DFT results

Cl_O in amorphous In-Ga oxide (In:Ga = 2:1); HSE06 (relaxed in HSE06) (remark: a learned potential made the glass; not checked against measurements; a lower hop is often missed; one hop doesn't show how mobile it is); std. dev. over sites of the minimum single-hop Cl migration energy, charge state +1 0.60 eV
a-In-Ga-Zn-O (In:Ga:Zn = 3:1:1) containing an O_i defect; HSE06 (relaxed in HSE06) (remark: a learned potential made the glass; not checked against measurements; it may sooner change its charge at most sites; a lower hop is often missed); standard deviation over sites of the lowest single-hop barrier (charge -2, the spare oxide ion moves on) 0.36 eV; standard deviation over sites of the lowest single-hop barrier (charge 0, the O-O bond passes to another pair of O) 0.23 eV
interstitial Cl in amorphous In-Ga-Zn oxide (In:Ga:Zn = 2:1:2); HISS (remark: a learned potential made the glass; not checked against measurements; a lower hop is often missed; one hop doesn't show how mobile it is); std. dev. over sites of the minimum single-hop Cl migration energy, charge state -1 0.39 eV
O_i in amorphous InGaZnO4 with a low mass density of 5.53 g/cm³; r2SCAN meta-GGA (remark: a learned potential made the glass; not checked against measurements; it may sooner change its charge at most sites; a lower hop is often missed); standard deviation over sites of the lowest single-hop barrier (charge 0, the O-O bond passes to another pair of O) 0.20 eV
O interstitial in amorphous In-Zn-O (In:Zn = 1:1); HSE06 hybrid DFT (remark: a learned potential made the glass; not checked against measurements; it may sooner change its charge at most sites; a lower hop is often missed); standard deviation over sites of the lowest single-hop barrier (charge 0, the O-O bond passes to another pair of O) 0.13 eV
an O vacancy holding one H in amorphous In-Si oxide (In:Si = 14:1); HSE06 (relaxed in HSE06) (remark: a learned potential made the glass; not checked against measurements; in r2SCAN it would probably ionise first at some sites); standard deviation over sites of the lowest single-hop barrier, charge +1, from H on metal to a hydroxyl 0.22 eV; standard deviation of the minimum single-jump activation energy across sites (H hopping among metals, charge +1) 0.28 eV
a-In-Sn-Zn-O (In:Sn:Zn = 3:1:2) containing an H_i defect; HISS (remark: a learned potential made the glass; not checked against measurements; in r2SCAN it would probably ionise first at some sites; a larger cell would probably lower r2SCAN's barrier at some sites); standard deviation of the minimum single-jump activation energy across sites (H hopping among metals, charge -1) 0.63 eV
a-In-Ga-Zn-O (In:Ga:Zn = 2:1:1) containing an O_i defect; HSE06 hybrid DFT (remark: a learned potential made the glass; not checked against measurements; it may sooner change its charge at most sites; a lower hop is often missed); standard deviation over sites of the lowest single-hop barrier (charge -2, the spare oxide ion moves on) 0.30 eV; standard deviation over sites of the lowest single-hop barrier (charge 0, the O-O bond passes to another pair of O) 0.25 eV
oxygen vacancy in amorphous gallium–zinc oxide (Ga:Zn atomic ratio 1:5); DD-PBE0 (remark: a learned potential made the glass; not checked against measurements; in r2SCAN it would probably ionise first at most sites; a larger cell would probably lower r2SCAN's barrier at most sites); standard deviation across sites of the minimum activation energy for a single vacancy jump, in the 0 charge state 0.51 eV
O vacancy holding one H in amorphous In-Ta oxide (In:Ta = 5:1); DD-PBE0 (remark: a learned potential made the glass; not checked against measurements; in r2SCAN it would probably ionise first at some sites); standard deviation of the minimum single-jump activation energy across sites (H hopping among metals, charge +1) 0.54 eV; standard deviation over sites of the lowest single-hop barrier, charge +1, from H on metal to a hydroxyl 0.25 eV
H interstitial in amorphous In-Sb-O (In:Sb = 5:1); HISS (remark: a learned potential made the glass; not checked against measurements; in r2SCAN it would probably ionise first at some sites); standard deviation of the minimum single-jump activation energy across sites (H hopping among metals, charge -1) 0.17 eV
O vacancy occupied by a single H atom in amorphous Ga-Sn-Zn-O (Ga:Sn:Zn = 1:2:4); HISS (remark: a learned potential made the glass; not checked against measurements); standard deviation over sites of the lowest single-hop barrier, charge +1, from H on metal to a hydroxyl 0.68 eV; standard deviation of the minimum single-jump activation energy across sites (H hopping among metals, charge +1) 0.88 eV
a-In-Ga-Zn-O (In:Ga:Zn = 1:4:1) containing an H_i defect; HSE06 hybrid DFT (remark: a learned potential made the glass; not checked against measurements; in r2SCAN it would probably ionise first at some sites; a larger cell would probably lower r2SCAN's barrier at some sites); standard deviation over sites of the lowest single-hop barrier, charge -1, from H on metal to a hydroxyl 0.38 eV
a-In-Ga-Zn-O (In:Ga:Zn = 5:1:3) containing an F_i defect; HISS (remark: a learned potential made the glass; not checked against measurements; a lower hop is often missed; one hop doesn't show how mobile it is); std. dev. over sites of the minimum single-hop F migration energy, charge state -1 0.44 eV
O vacancy occupied by a single H atom in amorphous In-Ga-Zn-O (In:Ga:Zn = 4:2:3); HSE06 (relaxed in HSE06) (remark: a learned potential made the glass; not checked against measurements; in r2SCAN it would probably ionise first at some sites); standard deviation of the minimum single-jump activation energy across sites (H hopping among metals, charge +1) 0.52 eV
Cl interstitial in amorphous Ga-Zn-O (Ga:Zn = 5:1); HSE06 (relaxed in HSE06) (remark: a learned potential made the glass; not checked against measurements; a lower hop is often missed; one hop doesn't show how mobile it is); std. dev. over sites of the minimum single-hop Cl migration energy, charge state -1 0.51 eV